First-principles data

PuPt2 (space group Fd-3m) by WC (remark: doubtful: the average over energy may be far from the value at the Fermi level itself, and can even change the other way) → density of states within about 0.2 eV of the Fermi level 2.674 states/eV per atom
La$_{4}$Al$_{2}$O (space group #139) by DFT (r2SCAN) → density of states within about 0.2 eV of the Fermi level 0.688 states/eV per atom
Pt$_{5}$PbP (space group #123) by SG4 → density of states within about 0.2 eV of the Fermi level 0.353 states/eV per atom
PdNiPtSi$_{2}$ (space group #26), (100) in-plane biaxial strain of +1.2% by DFT (PBEsol) → density of states within about 0.2 eV of the Fermi level 0.158 states/eV per atom, energy relative to the unstrained cell 2.401 meV/atom, mean in-plane stress, positive in tension 2.441 GPa